When Ga replacing Ge in Mg6SrGe2 (space group P4/mmm, #123) (substituted fraction x = 1/8) is calculated with HSE12s, the density of states within about 0.4 eV of the Fermi level is 0.296 states/eV per atom.
When Te substituting for S (site 1 of 3) in a sheet of Pt2S3Se (5.56% Te) is calculated with r2SCAN (remark: doubtful), the ionization energy is 6.2 eV.
We ran r2SCAN on Ni2Ti6N (space group C2/m, #12) and found that its volume is 14 Å³/atom.
When Sn replacing Pb in Pb2Ti6O (space group P-3m1, #164) (substituted fraction x = 1/6) is calculated with r2SCAN, the lattice constant a is 5.966 Å, the lattice constant c is 4.802 Å, the mean distance from the doped site to its 12 nearest neighbours is 2.957 Å and the change in volume per atom is -0.520 %.
When a (110) slab of CuCo2Nb (space group Fm-3m, #225) (8.2 Å thick layer) is calculated with PBEsol, the work function is 4.6 eV.
When a (100) film of La3Pd (about 7 Å thick, with Y for the outermost La) is calculated with HSE06, the calculated band gap is 0.0 eV.
We ran HISS on a (11-20) slab of CuNiSrSi (space group P-6m2, #187) (4.0 Å thick layer) and found that its work function is 3.1 eV.
When the (100) surface of Pt3Si (space group Pnma) (13.8 Å film) is calculated with BEEF-vdW, the calculated band gap is 0.0 eV.